Calculations on MgCdZn2O4 in P3m1, #156 ((0001) plane strained biaxially by -1%) with PET-OMAD-S (machine-learned potential) yield an E_strain of 1.383 meV/atom and an average in-plane stress (σxx + σyy)/2 (tensile > 0) of -1.758 GPa.
Calculations on Sr4Bi3 in I-43d (+1.2% uniaxial strain along [111]) with PBEsol yield an E_strain of 0.361 meV/atom and a σ_uniaxial (tensile > 0) of 0.357 GPa.
Calculations on WGeSi in Cm, #8 (+3% uniaxial deformation along [010], cell otherwise fixed) with LDA yield an E_strain of 16.56 meV/atom and a σ_uniaxial (tensile > 0) of 12.48 GPa.
With PET-MAD-S 1.6 (machine-learned potential), we obtain for TaNbAsP in Imm2 (+3% uniaxial strain along [100], other dimensions held) an E_strain of 12.96 meV/atom and a σ_uniaxial (tensile > 0) of 8.161 GPa.
With MACE-MPA-0 (machine-learned potential), we obtain for a sheet of VOBr (+0.75% biaxial strain in its plane) an E_strain of 1.107 meV/atom and a mean normal membrane stress (tension positive) of 1.046 N/m.
Calculations on Ti3MoSi3Ge in Pm, #6 ((001) plane strained biaxially by -1%) with PET-MAD-S 1.6 (machine-learned potential) yield an E_strain of 1.965 meV/atom and an average in-plane stress (σxx + σyy)/2 (tensile > 0) of -2.092 GPa.
Calculations on Ga4Al2P3Sb3 in P-4m2 (+2.4% uniaxial strain along [110]) with SevenNet-0 (machine-learned potential) yield an E_strain of 1.913 meV/atom and a σ_uniaxial (tensile > 0) of 1.052 GPa.
Calculations on rhombohedral Ba2BiTaO6 ((10-10) plane strained biaxially by +1.5%) with PBEsol yield an E_strain of 1.288 meV/atom and an average in-plane stress (σxx + σyy)/2 (tensile > 0) of 1.946 GPa.
Calculations on Ba2ZrTiO6 in P4/mmm, #123 ((001) plane strained biaxially by -2%) with SevenNet-0 (machine-learned potential) yield an E_strain of 11.74 meV/atom and an average in-plane stress (σxx + σyy)/2 (tensile > 0) of -6.826 GPa.
Calculations on FeAl (iron monoaluminide) in Pm-3m, #221 ((110) plane strained biaxially by +1%) with MEAM (force field) yield an E_strain of 1.694 meV/atom and an average in-plane stress (σxx + σyy)/2 (tensile > 0) of 2.131 GPa.
Calculations on PtCuSn2 in P-3m1, #164 (ε_biax = +1.6% in the (0001) plane, all other strains zero) with PBEsol (remark: doubtful) yield an E_strain of 6.711 meV/atom.
Calculations on Ru4Ge3Si in R3, #146 (ε_biax = +2% in the (11-20) plane, all other strains zero) with PET-MAD-S 1.6 (machine-learned potential) yield an E_strain of 12.47 meV/atom and an average in-plane stress (σxx + σyy)/2 (tensile > 0) of 6.837 GPa.
With PBEsol, we obtain for Co3InPbS2 in R-3m (-4.5% biaxial strain in the (0001) plane) an E_strain of 59.56 meV/atom and an average in-plane stress (σxx + σyy)/2 (tensile > 0) of -14.91 GPa.
Calculations on MgHgSe2 in R3m, #160 ((0001) plane strained biaxially by -1.6%) with MACE-MPA-0 (machine-learned potential) yield an E_strain of 3.777 meV/atom and an average in-plane stress (σxx + σyy)/2 (tensile > 0) of -1.323 GPa.
With r²SCAN, we obtain for SrCaTi2O6 in I-42m, #121 ([110] axis strained uniaxially by -0.5%) an E_strain of 0.310 meV/atom and a σ_uniaxial (tensile > 0) of -1.383 GPa.
With GFN1-xTB (tight binding), we obtain for Co3Ni2Si10 in C2/m, #12 (+2.25% [010]/[001] shear strain) an E_strain of 0.662 meV/atom and a τ_shear of 0.659 GPa.
Calculations on a sheet of TiSn2S3Se3 (uniaxial Δa/a0 = +0.5%, with a the shortest lattice vector) with PET-MAD-S 1.6+D3(BJ) (machine-learned potential) yield an E_strain of 0.214 meV/atom and an in-plane uniaxial stress (+ tensile, − compressive) of 0.336 N/m.
With MACE-MPA-0 (machine-learned potential), we obtain for Fe8PtNi3 in P-3m1, #164 ([0001] axis strained uniaxially by -1.5%) an E_strain of 1.870 meV/atom and a σ_uniaxial (tensile > 0) of -3.245 GPa.
With PET-OMat-S (machine-learned potential), we obtain for IrMoO5 in Amm2, #38 ((001) plane strained biaxially by -0.8%) an E_strain of 2.840 meV/atom and an average in-plane stress (σxx + σyy)/2 (tensile > 0) of -4.270 GPa.
With PET-OMAD-S (machine-learned potential), we obtain for Zn5Se4Te in I-4m2, #119 (+4.5% [110]/[001] shear strain) an E_strain of 5.470 meV/atom and a τ_shear of 1.652 GPa.
With PET-OMat-S (machine-learned potential), we obtain for MgCo3O4 in P2/m, #10 (-3.6% uniaxial deformation along [010], cell otherwise fixed) (remark: doubtful) an E_strain of 11.41 meV/atom and a σ_uniaxial (tensile > 0) of -10.77 GPa.
Calculations on ZrGeO4 (zirconium orthogermanate) in I4_1/a, #88 ([001] axis strained uniaxially by +0.75%) with rigid-ion Morse (force field) yield an E_strain of 0.610 meV/atom and a σ_uniaxial (tensile > 0) of 2.417 GPa.
Calculations on HfWO5 in Pmn2_1, #31 (ε_biax = +1% in the (010) plane, all other strains zero) with PET-MAD-S 1.6 (machine-learned potential) yield an E_strain of 3.496 meV/atom and an average in-plane stress (σxx + σyy)/2 (tensile > 0) of 3.789 GPa.
With r²SCAN, we obtain for a sheet of BN (boron nitride) (isotropic in-plane strain of +1.5%) an E_strain of 13.08 meV/atom and a mean normal membrane stress (tension positive) of 5.188 N/m.
Calculations on SnSi7C8 in R3m, #160 (+2.25% [11-20]/[1-100] shear strain) with PET-MAD-S 1.6 (machine-learned potential) yield an E_strain of 2.907 meV/atom and a τ_shear of 3.813 GPa.
Calculations on WO3 (tungstia) in Pm-3m, #221 ((110) plane strained biaxially by +1.6%) with PET-OMat-S (machine-learned potential) yield an E_strain of 9.595 meV/atom and an average in-plane stress (σxx + σyy)/2 (tensile > 0) of 6.333 GPa.
Calculations on Bi5SbSe4Te5 in Cm, #8 (ε_biax = +2.4% in the (001) plane, all other strains zero) with GFN1-xTB (tight binding) yield an E_strain of 9.172 meV/atom and an average in-plane stress (σxx + σyy)/2 (tensile > 0) of 2.011 GPa.
Calculations on In2Ga3As5 in R3m, #160 (ε_biax = +3% in the (0001) plane, all other strains zero) with PET-MAD-S 1.6 (machine-learned potential) yield an E_strain of 18.63 meV/atom and an average in-plane stress (σxx + σyy)/2 (tensile > 0) of 3.762 GPa.
Calculations on NiFe in R-3m (-1% uniaxial strain along [11-20]) with MACE-MPA-0 (machine-learned potential) yield an E_strain of 0.633 meV/atom and a σ_uniaxial (tensile > 0) of -1.810 GPa.
Calculations on GeSi2N4 in P2_1/m, #11 (ε_biax = +2% in the (001) plane, all other strains zero) with PET-OMat-S (machine-learned potential) yield an E_strain of 13.36 meV/atom and an average in-plane stress (σxx + σyy)/2 (tensile > 0) of 9.118 GPa.
Calculations on Ga3Al2As4Sb in R3m, #160 (ε_biax = +2.4% in the (0001) plane, all other strains zero) with PBEsol yield an E_strain of 12.88 meV/atom and an average in-plane stress (σxx + σyy)/2 (tensile > 0) of 3.499 GPa.
Calculations on rutile-type nickelous fluoride ([110] axis strained uniaxially by -0.8%) with PET-OMat-S (machine-learned potential) yield an E_strain of 0.424 meV/atom and a σ_uniaxial (tensile > 0) of -1.478 GPa.